AlAs₅Ga₂In₂ (Cm, no. 8), neutral gallium vacancy (V_Ga) (site 2 of 2), periodic cell with 30 atoms; GGA-PBEsol; mean outward shift of the defect site's first shell of neighbours: -0.342 Å; largest shift of a host atom: 0.846 Å
NbO₄W (P6̄m2, no. 187), neutral oxygen vacancy (V_O) (next to 3 W), periodic cell with 24 atoms; PBE+D3(BJ); mean outward shift of the defect site's first shell of neighbours: -0.014 Å; largest shift of a host atom: 0.042 Å
S₃SeSnTi (P3m1, no. 156), neutral sulfur vacancy (V_S) (site 1 of 3), periodic cell with 24 atoms; PBE+D3(BJ); mean outward shift of the defect site's first shell of neighbours: 0.285 Å; largest shift of a host atom: 0.290 Å
GaSb (P3m1), neutral Sb vacancy, 36-atom cell; r²SCAN; mean outward shift of the defect site's first shell of neighbours: -0.224 Å; largest shift of a host atom: 0.563 Å
1T-platinum(IV) selenide, neutral platinum vacancy (V_Pt), periodic cell with 27 atoms; GGA-PBEsol; mean outward shift of the defect site's first shell of neighbours: 0.116 Å; largest shift of a host atom: 0.310 Å
Co₄NbTa (F4̄3m, no. 216), neutral tantalum vacancy (V_Ta), periodic cell with 24 atoms; GGA-PBE; mean outward shift of the defect site's first shell of neighbours: -0.046 Å; largest shift of a host atom: 0.315 Å
trilithium antimonide (Fm3̄m, no. 225), neutral antimony vacancy (V_Sb), periodic cell with 64 atoms; GGA-PBEsol; mean outward shift of the defect site's first shell of neighbours: -0.059 Å; largest shift of a host atom: 0.187 Å
Mo₂SSe₂Te (P3m1, no. 156), neutral selenium vacancy (V_Se) (site 1 of 2), periodic cell with 24 atoms; PBE+D3(BJ); mean outward shift of the defect site's first shell of neighbours: -0.040 Å; largest shift of a host atom: 0.053 Å
GeSi7 (R3), neutral Ge-on-Si antisite (site 2 of 3), 32-atom cell; GGA-PBEsol; mean outward shift of the defect site's first shell of neighbours: 0.045 Å; largest shift of a host atom: 0.060 Å
HfZr (R3̄m, no. 166), neutral hafnium-on-zirconium antisite (Hf_Zr), periodic cell with 32 atoms; GGA-PBEsol; mean outward shift of the defect site's first shell of neighbours: -0.013 Å; largest shift of a host atom: 0.014 Å
Ga₄Se₃Te (P3m1, no. 156), neutral gallium-on-selenium antisite (Ga_Se) (site 2 of 3), periodic cell with 32 atoms; PBE+D3(BJ); mean outward shift of the defect site's first shell of neighbours: -0.082 Å; largest shift of a host atom: 0.164 Å
MoN₂W (P6₃/mmc, no. 194), neutral molybdenum vacancy (V_Mo), periodic cell with 32 atoms; GGA-PBEsol; mean outward shift of the defect site's first shell of neighbours: 0.001 Å; largest shift of a host atom: 0.090 Å
HgMg₆Sn (P4/mmm, no. 123), neutral mercury vacancy (V_Hg), periodic cell with 32 atoms; GGA-PBE; mean outward shift of the defect site's first shell of neighbours: 0.011 Å; largest shift of a host atom: 0.058 Å
Cd3S2Se (P3m1), neutral S vacancy (site 2 of 2), 24-atom cell; GGA-PBE; mean outward shift of the defect site's first shell of neighbours: -0.179 Å; largest shift of a host atom: 0.738 Å
HfS₈Ta₂Zr (P2/m, no. 10), neutral zirconium-on-tantalum antisite (Zr_Ta) (site 2 of 2), periodic cell with 24 atoms; PBE+D3(BJ); mean outward shift of the defect site's first shell of neighbours: 0.061 Å; largest shift of a host atom: 0.069 Å
Sn3GeO8 (C2/m), neutral O vacancy (site 1 of 3), 36-atom cell; GGA-PBE; mean outward shift of the defect site's first shell of neighbours: 0.028 Å; largest shift of a host atom: 0.333 Å